Calculated properties

gaseous Pb(OH)3, name: trihydroxolead by ωB97M-V//ωB97X-D3(BJ) (remark: not checked against measurements) => vertical IE 9.65 eV, adiabatic IE 8.70 eV, vertical first electron affinity 3.00 eV, adiabatic electron affinity E_ea 3.69 eV, VDE of the anion 4.13 eV
body-centered cubic molybdenum, diffusion of the Zn_Mo-V_Mo complex, path: the lowest for long-range travel by RPBE (remark: the same calculation in PBEsol missed its lab check) => ΔV_m (> 0 if the migration barrier rises under compression) 0.5 Å3, rate of change of the diffusion barrier with equibiaxial tensile strain in the (110) plane, lowest value over orientations -46 meV/%, strain derivative of the migration barrier for biaxial strain in the (110) plane (tensile positive), maximum over orientations 34 meV/%, smallest signed change in migration barrier per unit tensile strain over all orientations, uniaxial stress along [100] -6 meV/%, max. dE_m/dε over orientations (uniaxial stress ∥ [100], tensile ε > 0) 0 meV/%
diamond cubic silicon (Fd-3m), nearest-neighbor Al_Si–Se_Si pair, charge +1, atom: Se with 3 Si at 2.48 Å and 1 Al at 2.57 Å, part of the defect by PBEsol ΔSCF on r²SCAN geometries (remark: such values missed their lab check, which had only other elements; one k-point can split like atoms by about 0.3 eV; less sure, as charge may have moved towards the hole) => Se 3d XPS chemical shift vs. Se on the Si site (q = 0) 0.80 eV
the aqueous cleavage of the Si-O bond of Si(OH)3-OSiH3 (a cluster model of SiO2) by water, 4 further explicit waters, in pure water, associative path by PBE0-D3(BJ)/SMD//B3LYP-D4 (remark: this method missed its lab check; the change with temperature is unreliable) => common logarithm of the transition-state theory (TST) rate per bond per second in pure water at 80 °C -0.8, common logarithm of the transition-state theory (TST) rate per bond per second in pure water at 160 °C -0.3
a-InGaZnO4 (cooling rate 3 K/ps), O atom (neighbours In at 2.08 Å (which has 5 O), In at 2.10 Å (4 O), In at 2.17 Å (6 O); 2.85 Å from the defect) at an O vacancy (charge 0; the missing O was bonded to 1 In, 1 Ga and 2 Zn; nearest metals Ga at 1.7 Å, Zn at 1.7 Å, In at 2.6 Å, Zn at 2.8 Å and Ga at 3.7 Å) by r2SCAN (remark: such values missed their lab check; a learned potential made the glass) => ¹⁷O QCC (C_Q) 3.94 MHz, quadrupolar asymmetry parameter η_Q 0.10
amorphous HfO2 bearing 6.7 OH groups per square nanometer, C atom (in C4H10Al; bonded to 2 H, C and Al; one of 2 alike) of the adsorbed product of the step O-H* + AlEt3 → O-AlEt2* + C2H6, surface concentration Γ = 0.84 nm⁻² by HSE06 ΔSCF on r²SCAN+rVV10 geometries (remark: not checked against measurements; one small patch, and a learned potential made the glass; the product may have lower forms) => C 1s chemical shift referenced to C attached to 2 H, C and Al in triethylaluminum (TEA) vapor -1.79 eV
amorphous In-Ga-Zn-O (In:Ga:Zn = 1:1:4), O atom (neighbours Ga at 1.82 Å (which has 4 O), Zn at 1.96 Å (4 O), Zn at 1.98 Å (4 O)), melt-quench model no. 1, without defects, 1 eV smearing, energy calibration from the experimental ZnO peak position by r²SCAN with a full core hole (remark: not checked against measurements; a learned potential made the glass) => O K-edge XANES peak height (absolute cross section, peak 1 of 3) 1.05 Mb, σ_peak (O K-edge, 2nd of 3 peaks) 1.02 Mb, O K-edge NEXAFS cross section at the 3rd of 3 maxima 0.42 Mb
gaseous TiCl3Br, name: bromotrichlorotitanium by ωB97X-D3(BJ) => Hirshfeld charge on Ti 0.39 e, Hirshfeld charge q(Cl) per atom -0.10 e, Hirshfeld charge on Br -0.07 e